Calculated properties

monoclinic HfO2 (P21/c), V_{O} center, O site, CN = 4 (Hf), d_avg = 2.20 Å, M = 0 μB (q = 0), 1 μB (q = -1)
functional: DD-r2SCAN + one-dimensional multiphonon theory with HSE06 coupling
remark: such values missed their lab check badly, and real capture can be far faster
electron capture cross section by direct multiphonon emission at 300 K for the defect in charge state 0: 1.2e-14 cm²